First-principles data

Compound; Symmetry; Theory; Result
CmNbO₄; P2/c; r²SCAN; mean atomic volume 13.1 Å3/atom
Zr3P; P42/n; r²SCAN; "Zr 4d projected DOS at the Fermi level (states/eV per Zr atom) 0.81; P 3p projected DOS at the Fermi level (states/eV per P atom) 0.093"
GeVO4; I41md; r2SCAN+U; "zz component of the Ge electric-field-gradient tensor in its principal axis system -2.18 ×10²¹ V/m²; germanium electric field gradient (EFG) asymmetry parameter 0.55; Ge NQCC (absolute value) 10.3 MHz; position of the highest-frequency peak in the germanium NQR spectrum 1.68 MHz; zz component of the V electric-field-gradient tensor in its principal axis system 5.37 ×10²¹ V/m²; vanadium electric field gradient (EFG) asymmetry parameter 0.41"
C₂H₁₄Cl₂CuN₁₀O₁₄; P1̄; r2SCAN+rVV10; "spacing between the uppermost valence band and the next one of like spin 0.56 eV; energy spacing ΔE between the α- and β-spin valence-band tops 0.10 eV"
SrCoF4; I4/mcm; r2SCAN+U; heat of formation -3.24 eV atom⁻¹
SnMgSc₄C₂; P6̄m2; r²SCAN; density of states at the Fermi level with spin-orbit coupling 0.37 per eV per atom
NpYTl₂O₆; Fm3̄m; r2SCAN shifted to the HSE06 gap; "n∞ 2.39; clamped-ion dielectric permittivity ε(∞) 5.70; refractive index n (λ = 589 nm) 2.59; direct optical absorption onset E_onset at 1 μm⁻¹ 1.78 eV; theoretical optical absorption onset relative to Eg 0.12 eV; direct optical absorption onset E_onset at 10 μm⁻¹ 3.64 eV"
Ca2Rh3PtGe4; P-4m2; r²SCAN; "mean Bader basin volume V_Bader of Ca 13.3 Å³; mean Bader basin volume V_Bader of Rh 21.0 Å³; mean Bader basin volume V_Bader of Pt 22.6 Å³; mean Bader basin volume V_Bader of Ge 16.8 Å³"
ZrCuInGa; Pmmm; r²SCAN; "zz component of the Zr electric-field-gradient tensor in its principal axis system -3.39 ×10²¹ V/m²; zirconium electric field gradient (EFG) asymmetry parameter 0.10; Zr NQCC (absolute value) 14.4 MHz; position of the highest-frequency peak in the zirconium NQR spectrum 4.32 MHz; zz component of the Cu electric-field-gradient tensor in its principal axis system 2.58 ×10²¹ V/m²; copper electric field gradient (EFG) asymmetry parameter 0.07"
Co₇Y₂; R3̄m; r²SCAN; "logarithmic derivative of the magnetic moment with respect to volume 0.77; bulk modulus 128 GPa"
Ni₂Zr; Cmcm; r²SCAN; "Re(ε) at 633 nm -4.0; imaginary relative permittivity (2nk) at 633 nm 24"
C₈H₆AgF₆N₄P; Fdd2; r2SCAN+rVV10; mass density 2.43 g/cm^3